Fe2MnO5 (Cmcm)
functional: r²SCAN+U
net magnetic moment: 0.00 μB/atom

GeSe (Pmc21)
functional: optB86b-vdW
net magnetic moment: 0.00 μB/atom

Bi2TeSe (R-3m)
functional: r²SCAN+rVV10
net magnetic moment: 0.00 μB/atom

AlTiLiB6 (P6mm)
functional: r²SCAN
net magnetic moment: 0.00 μB/atom

Mg2Sb2Te5 (P-3m1)
functional: r²SCAN+rVV10
net magnetic moment: 0.00 μB/atom

LiVS2 (P-3m1)
functional: r²SCAN
remark: the magnetic order is undecided
net magnetic moment: 0.00 μB/atom

HfSc (P4/nmm)
functional: r²SCAN+D4
remark: the magnetic order is undecided
net magnetic moment: 0.00 μB/atom

BaIr4Be4 (P42/n)
functional: r²SCAN
net magnetic moment: 0.00 μB/atom

V2NbTaLa2Ca2O12 (Pc)
functional: r²SCAN+U
net magnetic moment: 0.00 μB/atom

orthorhombic YF3
functional: r²SCAN
net magnetic moment: 0.00 μB/atom

Pb3Sb4O9 (R3)
functional: r²SCAN
net magnetic moment: 0.00 μB/atom

PaTa2B3O12 (C2/c)
functional: r²SCAN
net magnetic moment: 0.00 μB/atom